Relaxed structures from a DFT study of CO adsorbed on bare ZrN(100)

They can include metastable forms and reference structures, such as a clean host or a free molecule. Learned potentials proposed many of the starting structures, and made any amorphous part.

A slab (CN52OZr52), relaxed in r2SCAN+rVV10 with the first 52 atoms held:
106
Lattice="11.6696 0 0 0 11.6696 0 0 0 24" pbc="T T F"
N 0 0 5
Zr 2.244 0.449 5
N 4.488 0.898 5
Zr 6.732 1.347 5
N 8.977 1.795 5
Zr 11.221 2.244 5
N 1.795 2.693 5
Zr 4.04 3.142 5
N 6.284 3.591 5
Zr 8.528 4.04 5
N 10.772 4.488 5
Zr 1.347 4.937 5
N 3.591 5.386 5
Zr 5.835 5.835 5
N 8.079 6.284 5
Zr 10.323 6.732 5
N 0.898 7.181 5
Zr 3.142 7.63 5
N 5.386 8.079 5
Zr 7.63 8.528 5
N 9.874 8.977 5
Zr 0.449 9.425 5
N 2.693 9.874 5
Zr 4.937 10.323 5
N 7.181 10.772 5
Zr 9.425 11.221 5
Zr 0 0 7.289
N 2.244 0.449 7.289
Zr 4.488 0.898 7.289
N 6.732 1.347 7.289
Zr 8.977 1.795 7.289
N 11.221 2.244 7.289
Zr 1.795 2.693 7.289
N 4.04 3.142 7.289
Zr 6.284 3.591 7.289
N 8.528 4.04 7.289
Zr 10.772 4.488 7.289
N 1.347 4.937 7.289
Zr 3.591 5.386 7.289
N 5.835 5.835 7.289
Zr 8.079 6.284 7.289
N 10.323 6.732 7.289
Zr 0.898 7.181 7.289
N 3.142 7.63 7.289
Zr 5.386 8.079 7.289
N 7.63 8.528 7.289
Zr 9.874 8.977 7.289
N 0.449 9.425 7.289
Zr 2.693 9.874 7.289
N 4.937 10.323 7.289
Zr 7.181 10.772 7.289
N 9.425 11.221 7.289
Zr 10.339 6.725 9.515
Zr 2.24 0.446 9.581
N 4.486 0.896 9.601
Zr 6.729 1.35 9.576
N 8.972 1.8 9.611
Zr 11.216 2.24 9.58
N 1.792 2.693 9.612
Zr 4.044 3.136 9.576
N 6.295 3.591 9.614
Zr 8.541 4.054 9.584
Zr 1.347 4.932 9.575
N 3.597 5.384 9.612
Zr 5.85 5.831 9.579
N 0.908 7.184 9.633
Zr 3.144 7.628 9.574
N 5.395 8.076 9.616
Zr 7.64 8.522 9.567
Zr 0.439 9.417 9.596
N 2.681 9.867 9.607
Zr 4.925 10.325 9.579
N 7.175 10.765 9.608
Zr 9.421 11.219 9.575
N 11.665 11.664 9.612
N 10.787 4.481 9.665
N 8.074 6.293 9.675
N 9.872 8.977 9.683
N 10.401 6.752 11.604
Zr 4.479 0.899 11.773
Zr 8.973 1.778 11.77
Zr 1.808 2.682 11.775
Zr 6.289 3.582 11.773
Zr 3.617 5.37 11.767
Zr 0.96 7.153 11.835
Zr 5.375 8.085 11.77
N 7.57 8.57 11.818
Zr 2.689 9.883 11.776
Zr 7.15 10.786 11.763
Zr 0.005 11.667 11.778
N 2.242 0.441 11.926
N 6.727 1.351 11.914
N 11.222 2.254 11.928
N 4.045 3.14 11.921
N 8.512 4.008 11.879
Zr 10.765 4.459 11.905
N 1.378 4.92 11.872
N 5.88 5.847 11.92
Zr 8.113 6.293 11.926
N 3.141 7.623 11.923
Zr 9.823 9.017 11.899
N 0.427 9.411 11.927
N 4.929 10.327 11.915
N 9.418 11.195 11.933
C 10.315 6.459 12.989
O 9.463 7.418 13.536

A slab (CN52OZr52), relaxed in rev-vdW-DF2 with the first 52 atoms held:
106
Lattice="11.6754 0 0 0 11.6754 0 0 0 24.012" pbc="T T F"
N 0 0 5.003
Zr 2.245 0.449 5.003
N 4.49 0.898 5.003
Zr 6.735 1.348 5.003
N 8.982 1.796 5.003
Zr 11.227 2.245 5.003
N 1.796 2.694 5.003
Zr 4.042 3.144 5.003
N 6.287 3.593 5.003
Zr 8.532 4.042 5.003
N 10.777 4.49 5.003
Zr 1.348 4.939 5.003
N 3.593 5.389 5.003
Zr 5.838 5.838 5.003
N 8.083 6.287 5.003
Zr 10.328 6.735 5.003
N 0.898 7.185 5.003
Zr 3.144 7.634 5.003
N 5.389 8.083 5.003
Zr 7.634 8.532 5.003
N 9.879 8.982 5.003
Zr 0.449 9.43 5.003
N 2.694 9.879 5.003
Zr 4.939 10.328 5.003
N 7.185 10.777 5.003
Zr 9.43 11.227 5.003
Zr 0 0 7.293
N 2.245 0.449 7.293
Zr 4.49 0.898 7.293
N 6.735 1.348 7.293
Zr 8.982 1.796 7.293
N 11.227 2.245 7.293
Zr 1.796 2.694 7.293
N 4.042 3.144 7.293
Zr 6.287 3.593 7.293
N 8.532 4.042 7.293
Zr 10.777 4.49 7.293
N 1.348 4.939 7.293
Zr 3.593 5.389 7.293
N 5.838 5.838 7.293
Zr 8.083 6.287 7.293
N 10.328 6.735 7.293
Zr 0.898 7.185 7.293
N 3.144 7.634 7.293
Zr 5.389 8.083 7.293
N 7.634 8.532 7.293
Zr 9.879 8.982 7.293
N 0.449 9.43 7.293
Zr 2.694 9.879 7.293
N 4.939 10.328 7.293
Zr 7.185 10.777 7.293
N 9.43 11.227 7.293
Zr 2.246 0.45 9.58
N 4.493 0.899 9.611
Zr 6.739 1.342 9.582
N 8.981 1.789 9.615
Zr 11.225 2.249 9.574
N 1.796 2.701 9.617
Zr 4.037 3.148 9.582
N 6.284 3.592 9.61
Zr 8.53 4.04 9.58
N 10.772 4.498 9.627
Zr 1.337 4.957 9.589
N 3.584 5.391 9.622
Zr 5.829 5.842 9.576
N 8.087 6.282 9.619
Zr 10.345 6.749 9.59
N 0.904 7.181 9.612
Zr 3.125 7.633 9.588
N 5.388 8.083 9.62
Zr 7.651 8.532 9.588
N 9.875 8.984 9.632
Zr 0.445 9.409 9.589
N 2.691 9.883 9.628
Zr 4.945 10.324 9.579
N 7.193 10.773 9.619
Zr 9.441 11.211 9.588
N 0.006 11.671 9.617
Zr 11.673 0.012 11.779
Zr 4.498 0.901 11.777
Zr 8.973 1.799 11.777
Zr 1.802 2.694 11.778
Zr 6.278 3.588 11.776
Zr 10.775 4.481 11.787
Zr 3.583 5.393 11.787
Zr 8.07 6.282 11.779
N 10.257 6.671 11.825
Zr 5.387 8.083 11.778
N 0.483 9.52 11.827
Zr 2.706 9.888 11.787
Zr 7.195 10.772 11.784
N 2.25 0.457 11.912
N 6.741 1.344 11.917
N 11.226 2.25 11.916
N 4.037 3.146 11.916
N 8.525 4.034 11.912
N 1.348 4.927 11.9
N 5.825 5.838 11.911
Zr 0.849 7.219 11.916
N 3.159 7.639 11.904
N 7.631 8.526 11.905
Zr 9.932 8.944 11.892
N 4.949 10.326 11.916
N 9.434 11.23 11.901
C 11.418 7.958 13.741
O 10.515 8.557 14.262

A slab (CN52OZr52), relaxed in vdW-DF2 with the first 52 atoms held:
106
Lattice="11.9497 0 0 0 11.9497 0 0 0 24.576" pbc="T T F"
N 0 0 5.12
Zr 2.298 0.46 5.12
N 4.596 0.92 5.12
Zr 6.894 1.379 5.12
N 9.192 1.838 5.12
Zr 11.49 2.298 5.12
N 1.838 2.758 5.12
Zr 4.137 3.217 5.12
N 6.435 3.677 5.12
Zr 8.733 4.137 5.12
N 11.03 4.596 5.12
Zr 1.379 5.056 5.12
N 3.677 5.515 5.12
Zr 5.975 5.975 5.12
N 8.273 6.435 5.12
Zr 10.571 6.894 5.12
N 0.92 7.353 5.12
Zr 3.217 7.813 5.12
N 5.515 8.273 5.12
Zr 7.813 8.733 5.12
N 10.111 9.192 5.12
Zr 0.46 9.651 5.12
N 2.758 10.111 5.12
Zr 5.056 10.571 5.12
N 7.353 11.03 5.12
Zr 9.651 11.49 5.12
Zr 0 0 7.464
N 2.298 0.46 7.464
Zr 4.596 0.92 7.464
N 6.894 1.379 7.464
Zr 9.192 1.838 7.464
N 11.49 2.298 7.464
Zr 1.838 2.758 7.464
N 4.137 3.217 7.464
Zr 6.435 3.677 7.464
N 8.733 4.137 7.464
Zr 11.03 4.596 7.464
N 1.379 5.056 7.464
Zr 3.677 5.515 7.464
N 5.975 5.975 7.464
Zr 8.273 6.435 7.464
N 10.571 6.894 7.464
Zr 0.92 7.353 7.464
N 3.217 7.813 7.464
Zr 5.515 8.273 7.464
N 7.813 8.733 7.464
Zr 10.111 9.192 7.464
N 0.46 9.651 7.464
Zr 2.758 10.111 7.464
N 5.056 10.571 7.464
Zr 7.353 11.03 7.464
N 9.651 11.49 7.464
Zr 2.3 0.461 9.807
Zr 6.898 1.372 9.812
Zr 11.489 2.303 9.799
Zr 4.133 3.222 9.81
Zr 8.729 4.135 9.807
Zr 1.366 5.08 9.822
Zr 5.963 5.98 9.803
Zr 10.595 6.913 9.824
N 0.927 7.349 9.85
Zr 3.191 7.813 9.82
Zr 7.837 8.732 9.819
Zr 0.453 9.623 9.823
Zr 5.064 10.565 9.808
Zr 9.665 11.469 9.82
N 4.599 0.919 9.852
N 9.192 1.829 9.86
N 1.838 2.767 9.863
N 6.431 3.677 9.851
N 11.023 4.604 9.873
N 3.667 5.519 9.868
N 8.276 6.429 9.864
N 5.515 8.272 9.87
N 10.106 9.196 9.879
N 2.754 10.116 9.874
N 7.364 11.025 9.864
N 0.008 11.946 9.862
Zr 11.945 0.016 12.068
Zr 4.608 0.923 12.068
Zr 9.178 1.844 12.069
Zr 1.849 2.756 12.071
Zr 6.422 3.67 12.067
Zr 11.029 4.582 12.079
Zr 3.667 5.521 12.08
Zr 8.257 6.427 12.069
N 10.483 6.814 12.087
Zr 5.511 8.273 12.073
N 0.502 9.762 12.087
Zr 2.771 10.125 12.078
Zr 7.367 11.022 12.077
N 2.304 0.47 12.176
N 6.902 1.374 12.186
N 11.49 2.304 12.182
N 4.13 3.22 12.185
N 8.724 4.127 12.177
N 1.379 5.038 12.167
N 5.96 5.977 12.178
Zr 0.86 7.395 12.241
N 3.238 7.82 12.171
N 7.81 8.723 12.17
Zr 10.184 9.142 12.211
N 5.067 10.566 12.185
N 9.659 11.496 12.167
C 11.705 8.132 14.097
O 10.796 8.735 14.617

A slab (CN52OZr52), relaxed in RPBE with the first 52 atoms held:
106
Lattice="11.7758 0 0 0 11.7758 0 0 0 24.2184" pbc="T T F"
N 0 0 5.045
Zr 2.264 0.453 5.045
N 4.529 0.906 5.045
Zr 6.793 1.359 5.045
N 9.059 1.811 5.045
Zr 11.323 2.264 5.045
N 1.811 2.717 5.045
Zr 4.077 3.171 5.045
N 6.341 3.624 5.045
Zr 8.606 4.077 5.045
N 10.87 4.529 5.045
Zr 1.359 4.982 5.045
N 3.624 5.435 5.045
Zr 5.888 5.888 5.045
N 8.152 6.341 5.045
Zr 10.417 6.793 5.045
N 0.906 7.246 5.045
Zr 3.171 7.699 5.045
N 5.435 8.152 5.045
Zr 7.699 8.606 5.045
N 9.964 9.059 5.045
Zr 0.453 9.511 5.045
N 2.717 9.964 5.045
Zr 4.982 10.417 5.045
N 7.246 10.87 5.045
Zr 9.511 11.323 5.045
Zr 0 0 7.355
N 2.264 0.453 7.355
Zr 4.529 0.906 7.355
N 6.793 1.359 7.355
Zr 9.059 1.811 7.355
N 11.323 2.264 7.355
Zr 1.811 2.717 7.355
N 4.077 3.171 7.355
Zr 6.341 3.624 7.355
N 8.606 4.077 7.355
Zr 10.87 4.529 7.355
N 1.359 4.982 7.355
Zr 3.624 5.435 7.355
N 5.888 5.888 7.355
Zr 8.152 6.341 7.355
N 10.417 6.793 7.355
Zr 0.906 7.246 7.355
N 3.171 7.699 7.355
Zr 5.435 8.152 7.355
N 7.699 8.606 7.355
Zr 9.964 9.059 7.355
N 0.453 9.511 7.355
Zr 2.717 9.964 7.355
N 4.982 10.417 7.355
Zr 7.246 10.87 7.355
N 9.511 11.323 7.355
Zr 2.264 0.45 9.664
N 4.528 0.905 9.69
Zr 6.794 1.359 9.668
N 9.06 1.812 9.69
Zr 11.323 2.268 9.664
N 1.81 2.725 9.695
Zr 4.075 3.17 9.666
N 6.34 3.625 9.69
Zr 8.605 4.077 9.666
N 10.871 4.534 9.707
Zr 1.352 5.007 9.683
N 3.619 5.436 9.707
Zr 5.885 5.888 9.664
N 8.16 6.343 9.695
Zr 10.442 6.8 9.683
N 0.906 7.247 9.66
Zr 3.145 7.693 9.683
N 5.428 8.151 9.695
Zr 7.703 8.605 9.664
N 9.969 9.057 9.707
Zr 0.46 9.486 9.683
N 2.716 9.959 9.707
Zr 4.983 10.416 9.666
N 7.247 10.868 9.69
Zr 9.512 11.323 9.666
N 0.002 11.768 9.695
Zr 0.002 0 11.868
Zr 4.53 0.906 11.868
Zr 9.057 1.811 11.868
Zr 1.81 2.717 11.868
Zr 6.342 3.622 11.868
Zr 10.865 4.522 11.881
Zr 3.63 5.43 11.881
Zr 8.152 6.342 11.868
Zr 5.435 8.151 11.868
Zr 9.958 9.063 11.881
Zr 2.722 9.971 11.881
Zr 7.246 10.871 11.868
N 2.266 0.449 12.029
N 6.794 1.359 12.032
N 11.322 2.268 12.029
N 4.077 3.168 12.03
N 8.604 4.075 12.03
N 1.368 4.939 12.004
N 5.885 5.887 12.029
N 10.374 6.785 12.004
Zr 0.907 7.246 12.002
N 3.214 7.709 12.004
N 7.703 8.606 12.029
N 0.444 9.554 12.004
N 4.984 10.418 12.03
N 9.511 11.325 12.03
C 0.925 7.233 14.312
O 0.941 7.221 15.478
